Calculated properties

- sillimanite (Al2SiO5), n-type conduction: HSE06 + spin-orbit coupling Seebeck coefficient at 300 K and a carrier concentration of 1e+18 cm⁻³ -383 μV K⁻¹, Seebeck coefficient at 300 K and a carrier concentration of 1e+19 cm⁻³ -194 μV K⁻¹, Seebeck coefficient at 300 K and a carrier concentration of 1e+20 cm⁻³ -59 μV K⁻¹
- bismuth disulfide [C2/m], holes: HSE06 + spin-orbit coupling Seebeck coefficient at 300 K and a carrier concentration of 1e+18 cm⁻³ 668 μV K⁻¹, Seebeck coefficient at 300 K and a carrier concentration of 1e+19 cm⁻³ 470 μV K⁻¹, Seebeck coefficient at 300 K and a carrier concentration of 1e+20 cm⁻³ 275 μV K⁻¹, Seebeck coefficient at 300 K and a carrier concentration of 1e+21 cm⁻³ 104 μV K⁻¹
- BaTeF6 [Fdd2], n-type conduction: HSE06 + spin-orbit coupling Seebeck coefficient at 300 K and a carrier concentration of 1e+18 cm⁻³ -654 μV K⁻¹, Seebeck coefficient at 300 K and a carrier concentration of 1e+19 cm⁻³ -456 μV K⁻¹, Seebeck coefficient at 300 K and a carrier concentration of 1e+20 cm⁻³ -261 μV K⁻¹, Seebeck coefficient at 300 K and a carrier concentration of 1e+21 cm⁻³ -84 μV K⁻¹
- Li2PtH2 [Immm], n-type conduction: r²SCAN + spin-orbit coupling (remark: The undoped crystal's own electrons and holes change the coefficient by 10 μV/K or more up to 10²¹ per cm³ at 300 K, up to 10²¹ at 600 K and up to 10²¹ at 900 K, and the second set's often at heavier doping and lower temperature too. Those values, of which some even have their sign reversed, hang on the overlap, and on giving electrons and holes the same relaxation time. r2SCAN can close a real gap. HSE06 gives these bands no gap) Seebeck coefficient at 300 K and a carrier concentration of 1e+18 cm⁻³ 6 μV K⁻¹, Seebeck coefficient at 300 K and a carrier concentration of 1e+19 cm⁻³ 6 μV K⁻¹, Seebeck coefficient at 300 K and a carrier concentration of 1e+20 cm⁻³ 7 μV K⁻¹, Seebeck coefficient at 300 K and a carrier concentration of 1e+21 cm⁻³ 12 μV K⁻¹
- La3MoN5 [I4/mcm], n-type conduction: HSE06 + spin-orbit coupling Seebeck coefficient at 300 K and a carrier concentration of 1e+18 cm⁻³ -583 μV K⁻¹, Seebeck coefficient at 300 K and a carrier concentration of 1e+19 cm⁻³ -387 μV K⁻¹, Seebeck coefficient at 300 K and a carrier concentration of 1e+20 cm⁻³ -205 μV K⁻¹, Seebeck coefficient at 300 K and a carrier concentration of 1e+21 cm⁻³ -74 μV K⁻¹
- BaAg2SiSe4 [I-42m], holes: r²SCAN + spin-orbit coupling (remark: The undoped crystal's own electrons and holes change the coefficient by 10 μV/K or more up to 10¹⁸ per cm³ at 900 K, and the second set's often at heavier doping and lower temperature too. Those values hang on the gap, and on giving electrons and holes the same relaxation time. r2SCAN usually makes a gap too narrow. HSE06 gives these bands a gap of 1.21 eV) Seebeck coefficient at 300 K and a carrier concentration of 1e+18 cm⁻³ 389 μV K⁻¹, Seebeck coefficient at 300 K and a carrier concentration of 1e+19 cm⁻³ 199 μV K⁻¹, Seebeck coefficient at 300 K and a carrier concentration of 1e+20 cm⁻³ 62 μV K⁻¹
- NASICON-type magnesium titanium phosphate, holes: r²SCAN + spin-orbit coupling Seebeck coefficient at 300 K and a carrier concentration of 1e+18 cm⁻³ 621 μV K⁻¹, Seebeck coefficient at 300 K and a carrier concentration of 1e+19 cm⁻³ 423 μV K⁻¹, Seebeck coefficient at 300 K and a carrier concentration of 1e+20 cm⁻³ 228 μV K⁻¹, Seebeck coefficient at 300 K and a carrier concentration of 1e+21 cm⁻³ 52 μV K⁻¹
- Cs2HgPdCl6 [I4/mmm], n-type conduction: r²SCAN + spin-orbit coupling (remark: The undoped crystal's own electrons and holes change the coefficient by 10 μV/K or more up to 10¹⁸ per cm³ at 900 K, and the second set's often at heavier doping and lower temperature too. Those values hang on the gap, and on giving electrons and holes the same relaxation time. r2SCAN usually makes a gap too narrow. HSE06 gives these bands a gap of 2.15 eV) Seebeck coefficient at 300 K and a carrier concentration of 1e+18 cm⁻³ -581 μV K⁻¹, Seebeck coefficient at 300 K and a carrier concentration of 1e+19 cm⁻³ -384 μV K⁻¹, Seebeck coefficient at 300 K and a carrier concentration of 1e+20 cm⁻³ -195 μV K⁻¹, Seebeck coefficient at 300 K and a carrier concentration of 1e+21 cm⁻³ -71 μV K⁻¹
- Mg2AuAlSe4 [I-42m], n-type conduction: r²SCAN + spin-orbit coupling Seebeck coefficient at 300 K and a carrier concentration of 1e+18 cm⁻³ -274 μV K⁻¹, Seebeck coefficient at 300 K and a carrier concentration of 1e+19 cm⁻³ -107 μV K⁻¹, Seebeck coefficient at 300 K and a carrier concentration of 1e+20 cm⁻³ -28 μV K⁻¹
- HgCrO4 [Cmcm], electrons: HSE06 + spin-orbit coupling Seebeck coefficient at 300 K and a carrier concentration of 1e+18 cm⁻³ -594 μV K⁻¹, Seebeck coefficient at 300 K and a carrier concentration of 1e+19 cm⁻³ -397 μV K⁻¹, Seebeck coefficient at 300 K and a carrier concentration of 1e+20 cm⁻³ -204 μV K⁻¹, Seebeck coefficient at 300 K and a carrier concentration of 1e+21 cm⁻³ -60 μV K⁻¹
- MgZr(SO4)3 [R3c], holes: HSE06 + spin-orbit coupling (remark: The holes are so heavy that they may hop rather than move in bands, which the calculation assumes) Seebeck coefficient at 300 K and a carrier concentration of 1e+18 cm⁻³ 682 μV K⁻¹, Seebeck coefficient at 300 K and a carrier concentration of 1e+19 cm⁻³ 484 μV K⁻¹, Seebeck coefficient at 300 K and a carrier concentration of 1e+20 cm⁻³ 291 μV K⁻¹, Seebeck coefficient at 300 K and a carrier concentration of 1e+21 cm⁻³ 131 μV K⁻¹
- CaAu2F8 [I422], holes: HSE06 + spin-orbit coupling Seebeck coefficient at 300 K and a carrier concentration of 1e+18 cm⁻³ 759 μV K⁻¹, Seebeck coefficient at 300 K and a carrier concentration of 1e+19 cm⁻³ 561 μV K⁻¹, Seebeck coefficient at 300 K and a carrier concentration of 1e+20 cm⁻³ 365 μV K⁻¹, Seebeck coefficient at 300 K and a carrier concentration of 1e+21 cm⁻³ 185 μV K⁻¹
- cadmium(II) selenide [P6_3mc], holes: r²SCAN + spin-orbit coupling (remark: The undoped crystal's own electrons and holes change the coefficient by 10 μV/K or more up to 10¹⁸ per cm³ at 900 K, and the second set's often at heavier doping and lower temperature too. Those values hang on the gap, and on giving electrons and holes the same relaxation time. r2SCAN usually makes a gap too narrow. HSE06 gives these bands a gap of 1.43 eV) Seebeck coefficient at 300 K and a carrier concentration of 1e+18 cm⁻³ 515 μV K⁻¹, Seebeck coefficient at 300 K and a carrier concentration of 1e+19 cm⁻³ 319 μV K⁻¹, Seebeck coefficient at 300 K and a carrier concentration of 1e+20 cm⁻³ 139 μV K⁻¹, Seebeck coefficient at 300 K and a carrier concentration of 1e+21 cm⁻³ 37 μV K⁻¹
- cubic perovskite cesium trichlorostannate, n-type conduction: HSE06 + spin-orbit coupling Seebeck coefficient at 300 K and a carrier concentration of 1e+18 cm⁻³ -271 μV K⁻¹, Seebeck coefficient at 300 K and a carrier concentration of 1e+19 cm⁻³ -116 μV K⁻¹, Seebeck coefficient at 300 K and a carrier concentration of 1e+20 cm⁻³ -51 μV K⁻¹
- Sr2ZnP2 [Cmc2_1], n-type conduction: r²SCAN + spin-orbit coupling Seebeck coefficient at 300 K and a carrier concentration of 1e+18 cm⁻³ -430 μV K⁻¹, Seebeck coefficient at 300 K and a carrier concentration of 1e+19 cm⁻³ -241 μV K⁻¹, Seebeck coefficient at 300 K and a carrier concentration of 1e+20 cm⁻³ -92 μV K⁻¹, Seebeck coefficient at 300 K and a carrier concentration of 1e+21 cm⁻³ -38 μV K⁻¹
- GaAl2Sb3 [Cc], holes: HSE06 + spin-orbit coupling Seebeck coefficient at 300 K and a carrier concentration of 1e+18 cm⁻³ 418 μV K⁻¹, Seebeck coefficient at 300 K and a carrier concentration of 1e+19 cm⁻³ 228 μV K⁻¹, Seebeck coefficient at 300 K and a carrier concentration of 1e+20 cm⁻³ 76 μV K⁻¹, Seebeck coefficient at 300 K and a carrier concentration of 1e+21 cm⁻³ 27 μV K⁻¹
- claudetite II (As2O3) [P21/c], holes: HSE06 + spin-orbit coupling Seebeck coefficient at 300 K and a carrier concentration of 1e+18 cm⁻³ 549 μV K⁻¹, Seebeck coefficient at 300 K and a carrier concentration of 1e+19 cm⁻³ 352 μV K⁻¹, Seebeck coefficient at 300 K and a carrier concentration of 1e+20 cm⁻³ 168 μV K⁻¹, Seebeck coefficient at 300 K and a carrier concentration of 1e+21 cm⁻³ 46 μV K⁻¹
- zinc-blende aluminium arsenide [F-43m], n-type conduction: HSE06 + spin-orbit coupling Seebeck coefficient at 300 K and a carrier concentration of 1e+18 cm⁻³ -455 μV K⁻¹, Seebeck coefficient at 300 K and a carrier concentration of 1e+19 cm⁻³ -261 μV K⁻¹, Seebeck coefficient at 300 K and a carrier concentration of 1e+20 cm⁻³ -97 μV K⁻¹, Seebeck coefficient at 300 K and a carrier concentration of 1e+21 cm⁻³ -28 μV K⁻¹
- BaLaAgSe3 [Cmcm], n-type conduction: HSE06 + spin-orbit coupling Seebeck coefficient at 300 K and a carrier concentration of 1e+18 cm⁻³ -451 μV K⁻¹, Seebeck coefficient at 300 K and a carrier concentration of 1e+19 cm⁻³ -256 μV K⁻¹, Seebeck coefficient at 300 K and a carrier concentration of 1e+20 cm⁻³ -93 μV K⁻¹, Seebeck coefficient at 300 K and a carrier concentration of 1e+21 cm⁻³ -25 μV K⁻¹
- thallic phosphate [Cmcm], n-type conduction: r²SCAN + spin-orbit coupling Seebeck coefficient at 300 K and a carrier concentration of 1e+18 cm⁻³ -354 μV K⁻¹, Seebeck coefficient at 300 K and a carrier concentration of 1e+19 cm⁻³ -169 μV K⁻¹, Seebeck coefficient at 300 K and a carrier concentration of 1e+20 cm⁻³ -48 μV K⁻¹
- rock-salt ScBi [Fm-3m], holes: r²SCAN + spin-orbit coupling (remark: The undoped crystal's own electrons and holes change the coefficient by 10 μV/K or more up to 10²¹ per cm³ at 300 K, up to 10²¹ at 600 K and up to 10²¹ at 900 K, and the second set's often at heavier doping and lower temperature too. Those values, of which some even have their sign reversed, hang on the overlap, and on giving electrons and holes the same relaxation time. r2SCAN can close a real gap. HSE06 gives these bands no gap) Seebeck coefficient at 300 K and a carrier concentration of 1e+18 cm⁻³ -6 μV K⁻¹, Seebeck coefficient at 300 K and a carrier concentration of 1e+19 cm⁻³ -6 μV K⁻¹, Seebeck coefficient at 300 K and a carrier concentration of 1e+20 cm⁻³ -5 μV K⁻¹, Seebeck coefficient at 300 K and a carrier concentration of 1e+21 cm⁻³ -3 μV K⁻¹
- Ga3VO7 [R3m], holes: r²SCAN + spin-orbit coupling Seebeck coefficient at 300 K and a carrier concentration of 1e+18 cm⁻³ 699 μV K⁻¹, Seebeck coefficient at 300 K and a carrier concentration of 1e+19 cm⁻³ 501 μV K⁻¹, Seebeck coefficient at 300 K and a carrier concentration of 1e+20 cm⁻³ 305 μV K⁻¹, Seebeck coefficient at 300 K and a carrier concentration of 1e+21 cm⁻³ 126 μV K⁻¹
- TiSn2O4 [P4_2/mbc], holes: r²SCAN + spin-orbit coupling (remark: The undoped crystal's own electrons and holes change the coefficient by 10 μV/K or more up to 10¹⁸ per cm³ at 900 K, and the second set's often at heavier doping and lower temperature too. Those values hang on the gap, and on giving electrons and holes the same relaxation time. r2SCAN usually makes a gap too narrow) Seebeck coefficient at 300 K and a carrier concentration of 1e+18 cm⁻³ 608 μV K⁻¹, Seebeck coefficient at 300 K and a carrier concentration of 1e+19 cm⁻³ 410 μV K⁻¹, Seebeck coefficient at 300 K and a carrier concentration of 1e+20 cm⁻³ 218 μV K⁻¹, Seebeck coefficient at 300 K and a carrier concentration of 1e+21 cm⁻³ 70 μV K⁻¹
- TaSeO5 [P1], holes: r²SCAN + spin-orbit coupling (remark: The holes are so heavy that they may hop rather than move in bands, which the calculation assumes) Seebeck coefficient at 300 K and a carrier concentration of 1e+18 cm⁻³ 739 μV K⁻¹, Seebeck coefficient at 300 K and a carrier concentration of 1e+19 cm⁻³ 540 μV K⁻¹, Seebeck coefficient at 300 K and a carrier concentration of 1e+20 cm⁻³ 343 μV K⁻¹, Seebeck coefficient at 300 K and a carrier concentration of 1e+21 cm⁻³ 148 μV K⁻¹
- Ca6Se5S [C2/m], electrons: HSE06 + spin-orbit coupling Seebeck coefficient at 300 K and a carrier concentration of 1e+18 cm⁻³ -488 μV K⁻¹, Seebeck coefficient at 300 K and a carrier concentration of 1e+19 cm⁻³ -293 μV K⁻¹, Seebeck coefficient at 300 K and a carrier concentration of 1e+20 cm⁻³ -120 μV K⁻¹, Seebeck coefficient at 300 K and a carrier concentration of 1e+21 cm⁻³ -28 μV K⁻¹
- Ca4AsPO [I4mm], n-type conduction: r²SCAN + spin-orbit coupling Seebeck coefficient at 300 K and a carrier concentration of 1e+18 cm⁻³ -370 μV K⁻¹, Seebeck coefficient at 300 K and a carrier concentration of 1e+19 cm⁻³ -183 μV K⁻¹, Seebeck coefficient at 300 K and a carrier concentration of 1e+20 cm⁻³ -56 μV K⁻¹
- CsAu(NH3) [C2/c], holes: HSE06 + spin-orbit coupling Seebeck coefficient at 300 K and a carrier concentration of 1e+18 cm⁻³ 506 μV K⁻¹, Seebeck coefficient at 300 K and a carrier concentration of 1e+19 cm⁻³ 308 μV K⁻¹, Seebeck coefficient at 300 K and a carrier concentration of 1e+20 cm⁻³ 116 μV K⁻¹, Seebeck coefficient at 300 K and a carrier concentration of 1e+21 cm⁻³ 20 μV K⁻¹
- Sr5Ta4O15 [P-3c1], holes: HSE06 + spin-orbit coupling (remark: The holes are so heavy that they may hop rather than move in bands, which the calculation assumes) Seebeck coefficient at 300 K and a carrier concentration of 1e+18 cm⁻³ 803 μV K⁻¹, Seebeck coefficient at 300 K and a carrier concentration of 1e+19 cm⁻³ 605 μV K⁻¹, Seebeck coefficient at 300 K and a carrier concentration of 1e+20 cm⁻³ 406 μV K⁻¹, Seebeck coefficient at 300 K and a carrier concentration of 1e+21 cm⁻³ 207 μV K⁻¹
- Sr2NF [Fd-3m], holes: r²SCAN + spin-orbit coupling (remark: The holes are so heavy that they may hop rather than move in bands, which the calculation assumes) Seebeck coefficient at 300 K and a carrier concentration of 1e+18 cm⁻³ 807 μV K⁻¹, Seebeck coefficient at 300 K and a carrier concentration of 1e+19 cm⁻³ 609 μV K⁻¹, Seebeck coefficient at 300 K and a carrier concentration of 1e+20 cm⁻³ 411 μV K⁻¹, Seebeck coefficient at 300 K and a carrier concentration of 1e+21 cm⁻³ 215 μV K⁻¹
- MgZnSnF6 [P312], holes: r²SCAN + spin-orbit coupling Seebeck coefficient at 300 K and a carrier concentration of 1e+18 cm⁻³ 579 μV K⁻¹, Seebeck coefficient at 300 K and a carrier concentration of 1e+19 cm⁻³ 382 μV K⁻¹, Seebeck coefficient at 300 K and a carrier concentration of 1e+20 cm⁻³ 194 μV K⁻¹, Seebeck coefficient at 300 K and a carrier concentration of 1e+21 cm⁻³ 65 μV K⁻¹
- Tl2HgSiSe4 [I-42m], n-type conduction: r²SCAN + spin-orbit coupling (remark: The undoped crystal's own electrons and holes change the coefficient by 10 μV/K or more up to 10¹⁸ per cm³ at 900 K, and the second set's often at heavier doping and lower temperature too. Those values hang on the gap, and on giving electrons and holes the same relaxation time. r2SCAN usually makes a gap too narrow. HSE06 gives these bands a gap of 1.10 eV) Seebeck coefficient at 300 K and a carrier concentration of 1e+18 cm⁻³ -430 μV K⁻¹, Seebeck coefficient at 300 K and a carrier concentration of 1e+19 cm⁻³ -239 μV K⁻¹, Seebeck coefficient at 300 K and a carrier concentration of 1e+20 cm⁻³ -95 μV K⁻¹, Seebeck coefficient at 300 K and a carrier concentration of 1e+21 cm⁻³ -23 μV K⁻¹
- BiAsSe3 [P21/m], holes: r²SCAN + spin-orbit coupling (remark: The undoped crystal's own electrons and holes change the coefficient by 10 μV/K or more up to 10¹⁹ per cm³ at 600 K and up to 10²⁰ at 900 K, and the second set's often at heavier doping and lower temperature too. Those values hang on the gap, and on giving electrons and holes the same relaxation time. r2SCAN usually makes a gap too narrow. HSE06 gives these bands a gap of 0.67 eV) Seebeck coefficient at 300 K and a carrier concentration of 1e+18 cm⁻³ 537 μV K⁻¹, Seebeck coefficient at 300 K and a carrier concentration of 1e+19 cm⁻³ 341 μV K⁻¹, Seebeck coefficient at 300 K and a carrier concentration of 1e+20 cm⁻³ 160 μV K⁻¹, Seebeck coefficient at 300 K and a carrier concentration of 1e+21 cm⁻³ 49 μV K⁻¹